First-principles data

Within r2SCAN, one O atom captured by the Co monovacancy in CoAl (space group Pm$\bar{3}$m) (O next to 1 Co and 4 Al) (remark: run without spin, though r2SCAN would give the crystal moments) is found to have a lowest of the three local vibrational mode energies of O (host atoms fixed) of 47 meV, an O vibrational energy ħω (middle of three modes, frozen host lattice) of 47 meV and an energy of the highest of the three local vibrational modes of O in a frozen host lattice of 60 meV.
the reaction CH2C(CH)CH2* → CH2CCH2* + CH* on Al/Ir-terminated IrAl(110) was studied in harmonic transition-state theory on RPBE//rev-vdW-DF2, where its 200 °C forward rate constant, log10(k/s⁻¹) equals 7.6, its 300 °C forward rate constant, log10(k/s⁻¹) equals 8.6, its 400 °C forward rate constant, log10(k/s⁻¹) equals 9.4 and its log10 of the backward rate constant in site⁻¹ s⁻¹ at 300 °C and unit coverages equals 8.8.
An O atom (neighbours Ga at 1.85 Å (which has 4 O), Ga at 1.86 Å (3 O), Ga at 1.95 Å (5 O); 2.91 Å from the defect) at an O vacancy holding one H (charge +1; as H on metal; the missing O was bonded to 3 Ga; nearest metals Ga at 1.7 Å, Ga at 2.5 Å, Ga at 2.6 Å, Ga at 3.6 Å and Ga at 3.6 Å) in amorphous Ga2O3 was studied in r2SCAN (remark: such values missed their lab check; a learned potential made the glass; includes a lasting rearrangement of the glass), where its ¹⁷O QCC (C_Q) equals 6.25 MHz and its η$_Q$ equals 0.13.
Y-doped ferroelectric HfO$_2$ (Pca21, 12.5% cation substitution, 3.12% of O sites vacant for charge compensation) with dopants filling adjacent (001) cation planes one after another (stress-free, Hf28Y4O62 cell) was studied in r2SCAN+rVV10 (remark: not checked against measurements; a more distorted form of the stress-free polar phase is lower), where its polycrystalline bulk modulus in the Hill approximation equals 217 GPa and its Hill-averaged shear modulus equals 104 GPa.
Within DD-PBE0, an interstitial O2 molecule in amorphous In-Ga-Zn oxide (In:Ga:Zn = 2:1:1) (at a site beside a void where it rests at charge 0 as a triplet O2 molecule, with O bonded to no metal, and O bonded to Zn at 2.49 Å) (remark: a learned potential made the glass; not checked against measurements, and a related check on crystals missed; one site in one model; includes a lasting rearrangement of the glass) is found to have an E$_{CBM}$ - E(0/2−) of 0.73 eV and an E$_{CBM}$ - E(−/2−) of 0.68 eV.
the reaction cyclo[C(CH3)(SiH2)CHCHCHCH]* → (MeCp)* + SiH2* on Sc/Si-terminated ScSi(010) (axes c < a < b) was studied in rev-vdW-DF2 (remark: not checked against measurements; the program warned about an electronic state), where its reaction energy E$_{rxn}$, non-interacting separate adsorbates equals -1.25 eV.
Within r2SCAN, Sc on Al's site at the antiphase boundary on (110) in RhAl (space group Pm-3m) (with a shift of 1/2[1-11], after sliding sideways from the ideal structure) is found to have a net atomic charge of Sc from Bader analysis, site nearest the fault plane of 1.55 e, a d$_{min}$(Sc–X) at the site nearest the fault plane, X = any neighboring atom of 2.595 angstrom, a Q$_{Bader}$(Sc), far from the fault of 1.56 e, a Sc nearest-neighbour distance far from the fault plane of 2.636 angstrom and a relaxation volume far from the fault of 6.0 Å³.
P in place of one Si atom 4.4 Å below the Si-terminated C54-TiSi2(111) surface (axes a < b < c) was studied in rev-vdW-DF2 (remark: the clean surface is partly reconstructed), where its height of P relative to the top atomic plane of the clean surface equals -4.38 angstrom, its P off-centering distance equals 0.03 angstrom, its nearest P–Si separation equals 2.46 angstrom, its nearest P–Ti separation equals 2.50 angstrom, its net Bader charge of P equals -1.07 e and its largest shift in a host atom's position equals 0.07 angstrom.